Au4 Ca1 Mg1 (space group P6/mmm) | DFT (r2SCAN) | Fermi-level DOS including spin-orbit effects 0.35 per eV per atom
Ti1 W2 (space group P-3m1) | DFT (r2SCAN) | Fermi-level DOS including spin-orbit effects 0.76 per eV per atom | cohesive energy including spin-orbit coupling 6.66 eV atom⁻¹